Calculated properties

Formula, Space group, Case, Functional, Result
CsKNaSb, P-3m1, -4.5% uniaxial deformation along [11-20], DFT-HSE06, lowest zone-centre optic mode frequency (negative when imaginary) 32.57 cm^-1
Ti₂AuC, P6₃/mmc, -, HISS, average volume per atom 13.6 Å³/atom
NiCu₃Ag₂, P-3m1, -, EAM (force field), lowest zone-centre optic mode frequency (negative when imaginary) 42.53 cm^-1
VCrTi₂Ta₂C₆, C2, -, AM05, net spin moment 0.08 μ_B/atom